## orthorhombic SnO (Pmn21)
DD-RSH-CAM results
theoretical Eg (direct): 3.038 eV
experiment: SnO (P4/nmm): smallest direct gap 2.27 eV

## trigonal NaLiTa2S4 (P-3m1), (0001) biaxial strain, ε∥ = -1.5%, ε⊥ = 0
HSE06 hybrid DFT results
theoretical Eg (direct): 2.114 eV
strain-induced change in total energy: 6.302 meV atom⁻¹
average of the two in-plane principal stresses (tension taken as positive): -4.208 GPa

## cubic AlB3N4 (P-43m), at 8 GPa
AM05 results
theoretical Eg (direct): 3.459 eV

## monoclinic Cd3BiI3 (Pm)
HSE12s results
theoretical Eg (direct): 0.768 eV
direction-averaged hole mass mh (harmonic mean): 0.162 m_e

## monoclinic MgBeSe2 (Cm)
r2SCAN meta-GGA results
theoretical Eg (direct): 3.531 eV

## YInO3 (Pnma), +2.25% shear strain between [001] and [010]
r²SCAN+rVV10 results
theoretical Eg (direct): 3.393 eV

## triclinic Cd4Hg2S4TeSe (P1), +3% biaxial strain parallel to (001)
PBEsol0 results
theoretical Eg (direct): 1.537 eV

## Cd2Be2S3Se (R3m)
GW (G0W0@PBE) results
theoretical Eg (direct): 2.643 eV